Simulation summary

Q: What does HSE06@PBE give for ordered Ba0.5Sr0.5ZrO3 (Imm2) (-1% isotropic strain within the (010) plane)?
A: The theoretical band gap is 5.50 eV.

Task: estimate the AM05 result for C14 Laves phase ZrRu2.
Answer: theoretical band gap 0.00 eV
Measurements on ZrRu2 (P63/mmc) find a band gap of 0 eV (C14, a metal, no gap).

Q: What does DFT (PBE) give for OsRuB4 (Pmm2) (-1% isotropic strain within the (001) plane)?
A: The density of states within about 0.2 eV of the Fermi level is 0.211 states/eV per atom.

Task: estimate the DFT (PBEsol) result for BaTiO3 (Pm-3m) (lattice fixed to that of BaSnO3).
Answer: mean distance to the nearest neighbour 2.232 Å and mean distance from the Ti site to its 6 nearest neighbours 2.062 Å

Q: What does SevenNet-0 (machine-learned potential) give for ScInSiGeO7 (P1) (-1.2% biaxial strain in the (001) plane)?
A: The volume is 12.5 Å³ per atom.

Q: What does LAK give for Ba2ZrSnO6 (P4/mmm) (+1.2% isotropic strain within the (110) plane)?
A: The volume is 15.0 Å³ per atom.

Task: estimate the PBE+D3(BJ) result for ordered In0.5Ga0.5Se0.5Te0.5 (P3m1).
Answer: theoretical band gap 0.19 eV

Task: estimate the DFT-LDA result for ordered Ga0.5Al0.5As (P4/mmm).
Answer: density of states within about 0.2 eV of the Fermi level 0.490 states/eV per atom and mean Fermi velocity 6.883 10⁵ m/s

Q: What does PET-MAD-S 1.6 (machine-learned potential) give for TlGaBi2 (P4/mmm) (remark: doubtful: it relaxed to a cell whose proportions differ from the given one's by over 8%)?
A: The formation energy is 0.12 eV per atom.

Q: What does DFT (PBE) give for CsCl-type NiAl?
A: The density of states within about 0.2 eV of the Fermi level is 0.426 states/eV per atom.

Q: What does DFT-LDA give for BaNi2PbSi (I4mm)?
A: The density of states within about 0.2 eV of the Fermi level is 0.667 states/eV per atom.

Task: estimate the DFT (PBE) result for Hf3Zr3WN7 (I4mm).
Answer: density of states within about 0.4 eV of the Fermi level 0.371 states/eV per atom

Q: What does HSE06@PBE give for SeBr (Aea2) (at 2 GPa)?
A: The theoretical band gap is 1.39 eV.

Task: estimate the PBE+D3(BJ) result for CuSnO2 (P4mm) (under uniaxial strain of +3% in the [100] direction, other dimensions fixed) (remark: doubtful).
Answer: energy relative to the unstrained cell 6.211 meV/atom

Task: estimate the PET-OMat-S (machine-learned potential) result for TaSi (Cmmm).
Answer: volume 15.9 Å³ per atom

Q: What does optB88-vdW give for ZrSn3S8 (C2/m) ([010] axis strained uniaxially by +1%)?
A: The volume is 23.6 Å³ per atom.